First-principles data

When (Me3Si)2NH on the clean Cu(100) surface (coverage 0.99 per nm², intact) is calculated with r²SCAN+rVV10, the min. d(H–Cu), adsorbate H to surface Cu is 2.19 angstrom and the largest change in C-H bond length on adsorption is 0.011 angstrom.